Pd6Au5Ag (P2/m, no. 10) / rev-vdW-DF2 (remark: doubtful: the average over energy may be far from the value at the Fermi level itself, and can even change the other way) / DOS within ~0.4 eV of E_F: 0.824 states/eV per atom
Hf3Zr2RuN6 (P3m1, no. 156) / SOGGA11 / DOS within ~0.4 eV of E_F: 0.351 states/eV per atom
Ti2FePt9 (P4/mmm, no. 123) / GGA-PBEsol (remark: not the ground state) / DOS within ~0.4 eV of E_F: 0.720 states/eV per atom / spin polarization near the Fermi level: -32.81 % / polycrystalline shear modulus in the Voigt-Reuss-Hill approximation: 116.2 GPa / Young's modulus (Voigt–Reuss–Hill average): 304.0 GPa / elastic tensor component C11: 376.2 GPa / elastic tensor component C12: 205.2 GPa
Si7C5Ge2 (R3m, no. 160), at 1 GPa / r2SCAN+rVV10 / DOS within ~0.4 eV of E_F: 0.164 states/eV per atom
NbSn3S2Se6 (P3m1, no. 156) / HSE06 / DOS within ~0.4 eV of E_F: 0.148 states/eV per atom
Ni3AlAg2Cu9 (Cm, no. 8) / HSE06 / DOS within ~0.4 eV of E_F: 0.257 states/eV per atom / spin polarization near the Fermi level: -10.69 % / highest spin moment of any atom: 0.698 μB
WAs (Cmcm, no. 63) / GGA-PBEsol / DOS within ~0.4 eV of E_F: 0.567 states/eV per atom
ordered Zr0.5Ti0.5AsSe (C2/c, no. 15) / vdW-DF-cx / DOS within ~0.4 eV of E_F: 0.231 states/eV per atom
ZrHfGaC (P3m1, no. 156) / GGA-PBEsol / DOS within ~0.4 eV of E_F: 0.370 states/eV per atom
Ru2VO6 (P-421m, no. 113) / HSE06 / DOS within ~0.4 eV of E_F: 0.280 states/eV per atom
NbRu3O8 (C2/m), -1% biaxial strain in the (001) plane / GGA-PBEsol / DOS within ~0.4 eV of E_F: 0.710 states/eV per atom / E_strained − E_unstrained: 1.571 meV/atom / average in-plane stress (σ_xx + σ_yy)/2 (tensile > 0): -1.856 GPa
Mo3PtS7Te (Pm, no. 6), +2.4% uniaxial strain along [100] / OFR2 (remark: doubtful: the average over energy may be far from the value at the Fermi level itself, and can even change the other way) / DOS within ~0.4 eV of E_F: 0.162 states/eV per atom
Co9Cu5 (Amm2, no. 38), +1.2% biaxial strain in the (001) plane / GGA-PBEsol / DOS within ~0.4 eV of E_F: 0.976 states/eV per atom / spin polarization near the Fermi level: -62.46 % / highest spin moment of any atom: 1.595 μB / average in-plane stress (σ_xx + σ_yy)/2 (tensile > 0): 4.231 GPa
ordered Ta2Se0.25S0.75 (I4mm, no. 107), at 12 GPa / rev-vdW-DF2 / DOS within ~0.4 eV of E_F: 0.489 states/eV per atom
Ge6Si5C5 (Cm, no. 8), at 4 GPa / WC / DOS within ~0.4 eV of E_F: 0.220 states/eV per atom
HfW2 (P63/mmc, no. 194) / r²SCAN / DOS within ~0.4 eV of E_F: 0.470 states/eV per atom / polycrystalline shear modulus in the Voigt-Reuss-Hill approximation: 96.54 GPa / Young's modulus (Voigt–Reuss–Hill average): 254.1 GPa / elastic tensor component C11: 379.2 GPa / elastic tensor component C12: 159.5 GPa / elastic tensor component C13: 157.7 GPa